interstitial oxygen close to the interface of amorphous Al2O3 with the (001) face of In2O3 in the bixbyite structure, 0.4 Å from interface 2 in a-Al2O3, coordinated by 2 Al and 1 In in the +2 charge state and by 4 Al in the -2 charge state by r²SCAN (remark: one site in one model; shallow levels aren't counted; the defect moves or rebonds away from this site; its depth differs with its charge) → stable charge with the Fermi level at the VBM of bixbyite In2O3 1 e, stable charge with the Fermi level at the CBM of bixbyite In2O3 -1 e